Simulation summary

Task: estimate the r2SCAN+U result for KCoMn2O6 [Cm].
Answer: D$_{calc}$ 3.77 g/cm^3

Task: estimate the r2SCAN+U+rVV10 result for TlFeBr$_3$ [Imma, orthorhombic].
Answer: D$_{calc}$ 5.97 g/cm^3 and energy relative to competing phases 53 meV atom⁻¹

Q: What does r2SCAN+rVV10 give for KCuP2S6 [P1]?
A: The D$_{calc}$ is 2.75 g/cm^3, the energy relative to competing phases is 5 meV atom⁻¹ and the cohesive energy is 3.61 eV atom⁻¹.

Task: estimate the PBEsol result for Cs$_4$Cu$_2$O$_3$ [Imm2, orthorhombic].
Answer: D$_{calc}$ 4.80 g/cm^3

Q: What does r2SCAN give for TbRuAl$_4$Ge$_2$ [R$\bar{3}$m, rhombohedral]?
A: The D$_{calc}$ is 5.60 g/cm^3, the energy relative to competing phases is 66 meV atom⁻¹ and the density of states at the Fermi energy is 0.17 per eV per atom.

Task: estimate the r2SCAN+U result for LiMn(CO$_3$)$_2$ [P$\bar{1}$, triclinic].
Answer: D$_{calc}$ 3.25 g/cm^3 and energy relative to competing phases -18 meV atom⁻¹

Task: estimate the r2SCAN+U result for Na2Ca3V2F12 [Cm].
Answer: D$_{calc}$ 3.13 g/cm^3

Q: What does r2SCAN give for ScCo2Si2 [I4/mmm]?
A: The D$_{calc}$ is 5.43 g/cm^3, the energy relative to competing phases is -59 meV atom⁻¹, the cohesive energy is 5.28 eV atom⁻¹ and the density of states at the Fermi energy is 0.42 per eV per atom.

Task: estimate the r2SCAN result for CaAlO(BO3) [Pnma].
Answer: D$_{calc}$ 3.30 g/cm^3 and cohesive energy 6.45 eV atom⁻¹

Q: What does r2SCAN+U give for MnFe$_2$O$_4$ [P2/m, monoclinic]?
A: The D$_{calc}$ is 4.93 g/cm^3 and the energy relative to competing phases is 155 meV atom⁻¹.
When MnFe2O4 (spinel, Fd-3m) is measured, the density is 5 g/cm³ (X-ray density).

Q: What does r2SCAN give for KSnI$_3$ [Pnma, orthorhombic]?
A: The D$_{calc}$ is 4.18 g/cm^3, the energy relative to competing phases is 1 meV atom⁻¹ and the cohesive energy is 2.58 eV atom⁻¹.

Q: What does r2SCAN give for U$_2$Os$_4$Ir$_2$B [I4/mmm, tetragonal]?
A: The D$_{calc}$ is 19.73 g/cm^3, the energy relative to competing phases is 24 meV atom⁻¹, the cohesive energy is 7.50 eV atom⁻¹ and the density of states at the Fermi energy is 0.86 per eV per atom.

Q: What does r2SCAN+rVV10 give for Tl$_2$CdSe$_2$ [Ibam, orthorhombic]?
A: The D$_{calc}$ is 7.44 g/cm^3, the energy relative to competing phases is 56 meV atom⁻¹ and the cohesive energy is 2.78 eV atom⁻¹.

Task: estimate the r2SCAN result for BaAl$_2$S$_4$ [Ama2, orthorhombic].
Answer: D$_{calc}$ 2.96 g/cm^3, energy relative to competing phases 13 meV atom⁻¹ and cohesive energy 4.73 eV atom⁻¹

Task: estimate the r2SCAN result for NaMgIrH$_6$ [P3m1, trigonal].
Answer: D$_{calc}$ 4.42 g/cm^3 and cohesive energy 3.06 eV atom⁻¹

Task: estimate the r2SCAN result for rock-salt ScP [Fm-3m].
Answer: D$_{calc}$ 3.35 g/cm^3, cohesive energy 5.40 eV atom⁻¹ and density of states at the Fermi energy 0.103 per eV per atom
As measured, it has a density of 3.28 g/cm³ (X-ray) and a cohesive energy of 1062 kJ/mol (heats of formation).